Calculated properties

## the gas-phase oxidative addition Ir(C2H4)(acac) + HI → IrH(C2H4)(acac)I, acac: acetylacetonate
ωB97X-D3(BJ) results
internuclear distance R(I-H) of the ruptured bond in the reaction product: 2.97 Å
BO_Mayer(I–H) of the broken bond in the product: 0.04
length of the newly formed Ir–I bond in the product: 2.58 Å
MBO(Ir–I) for the new bond in the product: 0.90
length of the newly formed Ir–H bond in the product: 1.52 Å
MBO(Ir–H) for the new bond in the product: 0.95